Computed values

a (1 0 0)-oriented tetragonal RbK2OsO4 surface (space group No. 119) (9.5 Å film) was studied in r2SCAN+rVV10, where its net spin moment equals 0.12 μB/atom.

Within GGA-PBEsol, a (1 1 0)-oriented tetragonal MnCo4Ga5 surface (space group No. 123) (7.9 Å film) is found to have a net spin moment of 0.33 μB/atom.

Within WC, tetragonal FeRh4AuGa2 (space group No. 123) is found to have a net spin moment of 0.52 μB/atom.

A free-standing 2D crystal of monoclinic MnSn2O2Cl2 (space group No. 12) (1 layer) was studied in r²SCAN (remark: not the ground state), where its net spin moment equals 0.71 μB/atom.

Within r2SCAN+rVV10, a (11-20)-oriented hexagonal TiCrAlC surface (space group No. 187) (7.3 Å film) is found to have a net spin moment of 0.45 μB/atom.

NiCl2 (space group P63mc) was studied in HSE06, where its net spin moment equals 0.67 μB/atom.

Within rVV10+U, ErCoSi2 (space group Cmcm) is found to have a net spin moment of 0.76 μB/atom.

Within r2SCAN+D3(BJ), a free-standing 2D crystal of monoclinic Hf3VS4Se4 (space group No. 6) (2 layers) is found to have a net spin moment of 0.09 μB/atom.

Within HISS, monoclinic dicobalt diphosphate (space group No. 14) (remark: not the ground state) is found to have a net spin moment of 0.55 μB/atom.

A (100) film of Co3Pt4Ni2 (about 8 Å thick (on the ordered crystal's own axes), with Cu for the outermost Pt) was studied in HSE06, where its net spin moment equals 1.01 μB/atom.

Within vdW-DF2, trigonal VRe2O8 (space group No. 164) is found to have a net spin moment of 0.25 μB/atom.

a (10-10)-oriented trigonal NbWMn4 surface (space group No. 164) (8.1 Å film) was studied in GGA-PBEsol, where its net spin moment equals 0.37 μB/atom.